First-principles data

Nb4NiRu [P2/m] / hybrid DFT (HSE06) (remark: doubtful: the cell and its end members may not have kept one structure) / mixing enthalpy with respect to I4/mmm Nb2Ru and I4/mmm Nb2Ni: 106.2 meV/atom
Nb8NiRu3 [C2/m] / hybrid DFT (HSE06) (remark: doubtful: the cell and its end members may not have kept one structure) / mixing enthalpy with respect to I4/mmm Nb2Ru and I4/mmm Nb2Ni: 53.77 meV/atom